Simulation summary

1. MoLaB4 in No. 55: DD-RSH-CAM with spin-orbit coupling calculated DD-RSH-CAM E_g(min. direct) − E_g(fundamental) 0.09 eV